According to r2SCAN meta-GGA, tetragonal Ti$_{2}$ZnAl (P4/mmm, no. 123) has a formation energy of -0.34 eV per atom.
According to GGA-PBEsol, rhombohedral dimolybdenum carbide (Mo$_{2}$C) (R$\bar{3}$m, no. 166) has a density of states within about 0.2 eV of the Fermi level of 0.542 states/eV per atom, a mean Fermi velocity of 5.485 10⁵ m/s, a Drude plasma energy (mean over directions) of 6.178 eV, a Drude plasma energy (in the basal plane) of 6.550 eV, a Drude plasma energy (along c) of 5.359 eV and a resistivity times mean free path, ρλ (mean over directions) of 7.869 10⁻¹⁶ Ω m².